Simulation summary

| Compound | Space group | Method | Remark | Formation energy from the elements [eV/atom] |
|---|---|---|---|---|
| N2ScTi2 | Immm, #71 | PBEsol | - | -1.71 |
| GaLaY3Zn3 | R3m, #160 | r²SCAN | - | -0.44 |
| Ag2SSe2Sn | Cmc21, #36 | HSE06 | - | -0.32 |
| LiNi2Zr2 | P4/mbm, #127 | r²SCAN | - | -0.26 |
| Al2LuNi | Cmcm, #63 | vdW-DF-cx | doubtful: it includes the strain energy of another functional's geometry | -0.65 |
| RbSe | P-62m, #189 | PBEsol+D3(BJ) | doubtful: it includes the strain energy of another functional's geometry | -0.91 |
| AuBi2Ca | I4/mmm, #139 | N12 | doubtful: it includes the strain energy of another functional's geometry | -0.46 |
| CoPTe | P21/c, #14 | PBEsol | - | -0.41 |